Simulation summary

| Crystal | Symmetry | Case | Theory | Remark | Result |
|---|---|---|---|---|---|
| alpha-gallium(III) nitride | - | F$_{\mathrm{N}}$–F$_{\mathrm{N}}$ complex, charge +1, spin 1/2, about C1 symmetry, nucleus: Ga with 3 N at 1.95 to 1.99 Å, with the most spin | DD-PBE0 on HSE06 geometries | this charge is never the stable one | quadrupole coupling eQVzz/h of ⁶⁹Ga 23.8 MHz; net spin on the atom (in its Voronoi cell) 0.216 electrons |
| β-gallia | - | Li$_{\mathrm{Ga}}$, charge +1, spin 3/2, on the Ga site with 4 O at a mean 1.84 Å, about Cs symmetry, nucleus: Ga with 4 O at 1.82 to 1.89 Å, 3.54 Å from the atom with the most spin, mean of 2 alike | r²SCAN on HSE06 geometries | the ground state is unsure; the sign means little, as η is near 1 | quadrupole coupling eQVzz/h of ⁶⁹Ga -21.9 MHz |
| indium gallium zinc oxide | P2/m, monoclinic | W$_{\mathrm{In}}$–V$_{\mathrm{In}}$ complex, Ga and Zn ordered in rows, charge -1, spin 1/2, on the In site with 6 O at a mean 2.19 Å and the In site with 6 O at a mean 2.19 Å, about C1 symmetry, nucleus: Ga with 5 O at 1.87 to 2.17 Å, 3.57 Å from the atom with the most spin | HSE06 hybrid DFT | sensitive to the k-mesh | quadrupole coupling eQVzz/h of ⁶⁹Ga 15.4 MHz; field-gradient asymmetry η 0.37; net spin on the atom (in its Voronoi cell) 0.005 electrons; net s spin on the atom (in its PAW sphere) 0.003 electrons; net p spin on the atom (in its PAW sphere) 0.003 electrons; net d spin on the atom (in its PAW sphere) 0.001 electrons |